Simulation summary

DFT (r2SCAN) gives amorphous Al54Si26Hf20 oxynitride with 28% N (remark: a learned potential made the glass) a static dielectric constant of 10.479.
r²SCAN with HSE06's shift predicts that amorphous Ge39As31Te30 (remark: a learned potential made the glass; this method failed a lab check: Tauc gap, between like materials) has a theoretical Tauc gap of 0.382 eV.
r²SCAN+rVV10 predicts that amorphous zinc indium tin oxide (In/(Zn+In+Sn) = 0.25, Sn/(Zn+In+Sn) = 0.1) (remark: a learned potential made the glass; this method failed its lab check; its conductivities tend to be low) has a Allen-Feldman thermal conductivity (100 K) of 0.468 W/(m K), a Allen-Feldman thermal conductivity (150 K) of 0.606 W/(m K), a Allen-Feldman thermal conductivity (200 K) of 0.700 W/(m K), a Allen-Feldman thermal conductivity (250 K) of 0.762 W/(m K), a Allen-Feldman thermal conductivity (400 K) of 0.856 W/(m K) and a Allen-Feldman thermal conductivity (500 K) of 0.883 W/(m K).
DFT (r2SCAN) predicts that amorphous W$_{0.45}$B$_{0.32}$Ta$_{0.23}$ (remark: a learned potential made the glass; this method failed its lab check) has a total thermal conductivity (600 K) of 8.93 W/(m K).
DFT (r2SCAN) gives Na on Zr's site in amorphous ZrO2 (mean over sites) (remark: the same calculation in HSE06 failed its lab check; a learned potential made the glass) a transition level above valence band (-1/-2) of 1.37 eV, a transition level above valence band (-2/-3) of 0.94 eV and a transition level above valence band (-1/-3) of 1.16 eV.
r²SCAN+rVV10 gives amorphous tin gallium indium oxide (Ga/(Sn+Ga+In) = 0.37, In/(Sn+Ga+In) = 0.24) (remark: a learned potential made the glass) a harmonic heat capacity (100 K) of 0.170 J/(g K), a harmonic heat capacity (150 K) of 0.253 J/(g K), a harmonic heat capacity (200 K) of 0.317 J/(g K), a harmonic heat capacity (250 K) of 0.366 J/(g K), a harmonic heat capacity (300 K) of 0.402 J/(g K) and a harmonic heat capacity (400 K) of 0.447 J/(g K).
r²SCAN+rVV10 gives amorphous Zn42Ga30Sn14W14 oxide (remark: a learned potential made the glass; this method failed its lab check; its conductivities tend to be low) a Allen-Feldman thermal conductivity (100 K) of 0.406 W/(m K), a Allen-Feldman thermal conductivity (150 K) of 0.529 W/(m K), a Allen-Feldman thermal conductivity (200 K) of 0.611 W/(m K), a Allen-Feldman thermal conductivity (250 K) of 0.667 W/(m K), a Allen-Feldman thermal conductivity (400 K) of 0.756 W/(m K) and a Allen-Feldman thermal conductivity (500 K) of 0.783 W/(m K).
r²SCAN+rVV10 predicts that amorphous Si$_{0.72}$Zn$_{0.28}$O$_{1.72}$ (remark: a learned potential made the glass) has a density of 2.830 g/cm³, a Young's modulus of 65.222 GPa, a mean coordination of the cations of 3.991, a mean bond length of 1.719 Å and a formation energy of -2.648 eV/atom.
DFT (r2SCAN) predicts that amorphous Si$_{0.86}$Mg$_{0.14}$O$_{x}$ (remark: a learned potential made the glass) has a static dielectric constant of 4.460.
r²SCAN+D3 gives amorphous Te$_{0.504}$S$_{0.216}$Sb$_{0.17}$Si$_{0.11}$ (remark: a learned potential made the glass) a formation energy of -0.141 eV/atom.
r²SCAN+rVV10 gives amorphous Hf$_{0.33}$Al$_{0.3}$Y$_{0.24}$Ta$_{0.13}$O$_{1.79}$ (remark: a learned potential made the glass) a Cahill-Pohl minimum thermal conductivity at 300 K of 1.0 W/(m K), a Cahill-Pohl minimum thermal conductivity at high temperature of 1.1 W/(m K), a longitudinal speed of sound of 5.23 km/s and a transverse speed of sound of 2.81 km/s.
r²SCAN+rVV10 gives amorphous Zr$_{0.37}$La$_{0.31}$Al$_{0.25}$Nb$_{0.07}$O$_{1.75}$ (remark: a learned potential made the glass) a mean Born charge (Al) of 2.87 e, a mean Born charge (La) of 4.18 e, a mean Born charge (Nb) of 5.76 e, a mean Born charge (O) of -2.42 e and a mean Born charge (Zr) of 4.97 e.